First-principles data

| crystal | space group | system | method | remark | result |
|---|---|---|---|---|---|
| amorphous Ta75Si25 with an Ta vacancy | - | averaged over the different sites | r2SCAN | not checked against measurements; a learned potential made the glass; sites were chosen for an easy hop of the host's atom | ΔE_f relative to bulk tantalum 2.81 eV |
| a-In-Ga-O (In:Ga = 1:1) containing an Cl_i defect | - | averaged over sites, E_F = CBM, ½Cl2 reference | HISS | a learned potential made the glass; not checked against measurements | E_f (q = -1) -0.89 eV |
| Ta(NH2)I3* → Ta(HI)(NH)I2* on the N-terminated ε-TaN(10-11) surface | - | - | rev-vdW-DF2 | this method puts whole depositions too far uphill | ΔE of reaction with adsorbates at infinite separation 1.47 eV |
| loss of one H atom from adsorbed NH3 to the Ru(10-15) surface, leaving NH2* and H*, at a C2H5 precoverage of 5.9 per nm² | - | cell cross-section 1.35 nm^2 | harmonic transition-state theory on rev-vdW-DF2 | this method missed its lab check on clean surfaces' barriers; the layer has a lower arrangement that the search missed; the layer rearranges into a higher form than its reference, and a lower one may exist; the search may have missed a lower arrangement of the layer | log10(k_1/s⁻¹), forward step, T = 200 °C 5.3; log10(k_1/s⁻¹), forward step, T = 300 °C 6.6; log10(k_1/s⁻¹), forward step, T = 400 °C 7.5 |
| Al(CH3CH(CH2)CH3)F(ads) → Al(CH3CH(CH2)CH3)(ads) + F(ads) on γ-TiAl(110) (Al termination) | - | - | rev-vdW-DF2 | this method missed its lab check | intrinsic activation energy of the surface step, from the adsorbed reactant 0.41 eV |
| hydroxylated α-Al2O3(0001), with 15.3 bridging OH per nm², after replacing 5.1 OH per nm² by Br | - | removal of one surface atom as AlBr3(g), 1.37 nm² cell | RPBE//r2SCAN+rVV10 | not checked against measurements; a rebuilt layer, which a real surface needn't reach; an upper bound | lowest removal energy found among the sites, with any ligands supplied by the surface 1.52 eV |
| bare Co(0001) slab | - | reaction Hf(NMe2)4 → Hf(NMe2)3* + NMe2* (Hf(NMe2)4 = tetrakis(dimethylamido)hafnium) at a full inhibitor layer of 3-hexyne (bound by hexyne → C6H9* + ½ H2; 3.4 per nm²), simulation cell cross-section 1.47 nm² | rev-vdW-DF2//r2SCAN+rVV10 | not checked against measurements; from a constrained structure, not a true saddle | apparent barrier (transition state vs. separated reactants) 2.95 eV; ΔE‡ (from the adsorbed state) 3.61 eV |
| the reaction Ti(N(CH3)2)(NH2)(Cp)* → Ti(N(CH3)2)(Cp)* + NH2* on N/Ti-terminated TiN(100) | - | - | r2SCAN+rVV10//rev-vdW-DF2 | this method puts whole depositions too far uphill | ΔE of reaction with adsorbates at infinite separation 1.08 eV |
| reduced-density amorphous InGaZnO4 (ρ = 4.75 g cm⁻³) | - | O atom (neighbours Zn at 1.90 Å (which has 4 O), In at 2.05 Å (4 O), In at 2.10 Å (5 O); 2.63 Å from the defect) at interstitial H (charge 0; as H on metal; nearest metals In at 1.8 Å, Ga at 3.0 Å, Ga at 3.6 Å, Zn at 3.6 Å and Zn at 4.3 Å) | LAK on r2SCAN geometries | a learned potential made the glass; the structure isn't a minimum in HSE06; this form is never the stable one in HSE06 | s-projected atomic spin population (PAW sphere) 0.004 electrons; n_p↑ − n_p↓ within the atomic PAW sphere 0.155 electrons |
| Al(C2H5)(EtCp) adsorbed on Al/Ir-terminated IrAl(110) | - | - | rev-vdW-DF2 | - | Bader net charge Q_ads 0.33 e; adsorption-induced work function shift Δφ for a surface area of 1.79 nm² per adsorbate -0.63 eV; upper end of the adsorbate's harmonic vibrational spectrum 3066 1/cm |
| monoclinic (P21/c) HfO2 with Y on 6.25% of the cation sites and F on 3.12% of the anion sites | - | stress-free, one quasi-random Hf30Y2O62F2 cell | PBEsol | not checked against measurements | shortest edge length of the pseudo-cubic unit cell 5.125 Å; length of the middle pseudocubic axis 5.185 Å; max(a_pc, b_pc, c_pc) 5.296 Å |
| elementary step CHNH* + * → CH* + NH* on Si-terminated Mo5Si3(110) | - | - | harmonic transition-state theory on rev-vdW-DF2 | this method missed its lab check on barriers | log10(k_1/s⁻¹), forward step, T = 200 °C 3.7; log10(k_1/s⁻¹), forward step, T = 300 °C 5.5; log10(k_1/s⁻¹), forward step, T = 400 °C 6.7; log10 of the site-normalized backward rate constant in s⁻¹ at unit coverages, 300 °C -2.6 |
| Mo2N | I41/amd | free-standing 0.64 nm thick (100) film, 3 atomic layers, 300 K, current along [010] | RPBE on rescaled r2SCAN geometries | not checked against measurements | ballistic conductance divided by width (G_b/W) 5.79 G₀/nm; ballistic electrical conductance divided by cross-section area 0.697 ×10¹⁵ S/m²; ballistic conductance per unit area normalised by its bulk value 0.756; fraction of bulk conductivity at the same constant scattering time 0.778 |
| zinc blende GeSi | F-43m, #216 | chromium incorporated on the silicon sublattice, ordered configuration, charge state 0, spin S = 2/2, n_def = 1 × 10²⁰ cm⁻³ | PBEsol (partly with r2SCAN force constants) + T-matrix and Boltzmann transport | the same calculation in r2SCAN missed its lab check; leaves out scattering by the defect's spin or reorientation; from a small supercell, whose images affect the defect strongly; the real, disordered material conducts heat much less well | relative reduction in κ_ph (300 K) 58 %; 300 K thermal resistivity rise due to defects 13 m K/kW |
| TaOBr + Br⁺ + 2e⁻ channel in the electron ionization of gas-phase TaOBr2 | - | - | r2SCAN-D4//ωB97X-D3(BJ) | not checked against measurements; a ground state's spin is unsure | thermochemical threshold at 0 K 16.47 eV |
| P21/c ZrO2 co-doped with 6.25% Nb on the cation sublattice and 3.12% N on the anion sublattice | - | zero external stress, random alloy modelled by one Zr30Nb2O62N2 SQS | r2SCAN+rVV10 | - | effective coordination number of N 3.4; average first-shell bond length of N 2.113 Å |
| the gas-phase reaction InH3 + NH3 → InH2(NH2) + H2 | - | - | ωB97M-V//PBE0-D3(BJ) | not checked against measurements | reaction enthalpy at 298 K -7.2 kJ mol⁻¹; ΔG_rxn at 298 K and 1 bar -5 kJ mol⁻¹; ΔG_rxn at 500 K and 1 bar -4 kJ mol⁻¹; ΔG_rxn at 700 K and 1 bar -4 kJ mol⁻¹ |
| amorphous In-Ga-Zn oxide (In:Ga:Zn = 4:2:3) | - | Ga atom (bonded to 4 O; 3.01 Å from the defect) at interstitial H (charge +1; as a hydroxyl; nearest metals Zn at 2.3 Å, Zn at 2.4 Å, Zn at 2.4 Å, In at 2.5 Å and Ga at 3.0 Å) | r2SCAN | such values missed their lab check; a learned potential made the glass | ⁷¹Ga C_Q 18.1 MHz; quadrupolar asymmetry parameter η_Q 0.77 |
| gas-phase reaction HfCl4 + NH3 → HfCl3(NH2) + HCl | - | - | r2SCAN-D4//PBE0-D3(BJ) | not checked against measurements | reaction enthalpy at 298 K 77.0 kJ mol⁻¹ |
| the gas-phase dissociation PdCp(allyl)⁺ → Pd(allyl) + Cp⁺ | - | - | ωB97M-V//ωB97X-D3(BJ) | not checked against measurements | dissociation energy (T = 0 K) 4.46 eV |
| InAs:Zn (F-43m, N_Zn = 6.6×10²⁰ cm⁻³, 3.7% of In sites) | - | regular array of uncharged dopant atoms, r2SCAN+rVV10-optimized cell of the undoped host, spin-orbit effects omitted | HSE06 on r2SCAN geometries | this method missed its lab check | Burstein–Moss shift of the undoped host at the same hole concentration in the rigid-band approximation 0.414 eV; rigid-band optical mass of the undoped host at the same hole density 0.457 mₑ; unscreened ħω_p (undoped host, rigid bands, same hole concentration) 1.41 eV |
| isolated neutral Sc–W atom pair | - | lowest-lying state found, central collision (b = 0), energy in the centre-of-mass frame | scalar-relativistic MP2 | not checked against measurements; lacks spin-orbit coupling, which matters here; far from CCSD(T), as second order isn't enough | distance of closest approach at 3 eV 1.593 Å; distance of closest approach at 10 eV 1.459 Å |
| Ir3 cluster adsorbed on clean InP(110) | - | lowest-energy configuration found, surface reaction allowed | PBEsol | the same calculation in r2SCAN+rVV10 missed its lab check; may include a change of the surface itself; an atom lies within the surface; it reacts with the surface, and a lower structure may well be missing | formation energy per atom with respect to bulk metal 0.70 eV; E_b/n relative to isolated gas-phase atoms (positive = bound) 7.68 eV |
| the reaction SiHCl2* → SiHCl* + Cl* on Ni(111) | - | - | RPBE//rev-vdW-DF2 | - | intrinsic activation energy of the surface step, from the adsorbed reactant 0.08 eV |
| silicon | - | molybdenum interstitial, charge +1, spin 1/2, about C3v symmetry, nucleus: Si with 4 Si at 2.34 to 2.46 Å and 1 Mo at 2.44 Å, 2.44 Å from the atom with the most spin, mean of 3 alike | DD-PBE0 on HSE06 geometries | sensitive to the k-mesh | atomic spin population (Voronoi partitioning) 0.024 electrons |
| isolated neutral C–O atom pair | - | lowest-lying state found, central collision (b = 0), energy in the centre-of-mass frame | scalar-relativistic MP2 | not checked against measurements | distance of closest approach at 1000 eV 0.2164 Å; distance of closest approach at 3000 eV 0.1175 Å |
| gas-phase DEA reaction BCl3 + e⁻ → BCl2 + Cl⁻ | - | - | B2GP-PLYP-D3(BJ)//ωB97X-D3(BJ) | not checked against measurements | thermochemical threshold at 0 K 1.50 eV |
| dissociative electron attachment to gas-phase Mo(OH)4 producing Mo(OH)3⁻ and OH | - | - | ωB97M-V//ωB97X-D3(BJ) | not checked against measurements | thermochemical threshold at 0 K 2.85 eV |
| gaseous PtCl | - | name: platinum monochloride | ωB97X-D3(BJ) | - | internuclear separation R(Pt–Cl) 2.212 Å |
| otherwise bare amorphous HfO2 slab carrying 10.0 adsorbed HBr per nm² | - | removal of one surface atom as H2O(g), 1.20 nm^2 surface supercell | rev-vdW-DF2//r2SCAN+rVV10 | not checked against measurements; a rebuilt layer, which a real surface needn't reach; an upper bound; one patch of a glass that a learned potential made | lowest removal energy found among the sites, with any ligands supplied by the surface 1.03 eV |
| gaseous MgMe(NH2)⁻ | - | doublet, anion of: amido(methyl)magnesium | ωB97X-D3(BJ) | the ion is at best metastable | zero-point energy correction 1.551 eV; lowest vibrational frequency in the harmonic approximation 42 1/cm; largest harmonic wavenumber 3633 1/cm |
| reaction Mo(CH2CHCH2)Cp(CO)2* → Mo(CH2CHCH2)Cp(CO)* + CO* on Mo(110) precovered with 11.4 H per nm² | - | cell cross-section 1.75 nm^2 | harmonic transition-state theory on optB88-vdW//rev-vdW-DF2 | the same calculation in rev-vdW-DF2 missed its lab check on clean surfaces' barriers; no saddle, as the path falls straight to the products; may be too fast, as any rise to the separated fragments isn't counted | log10 of the probability of reaction per impinging gas molecule at 300 °C, provided the layer does not block it 0.0 |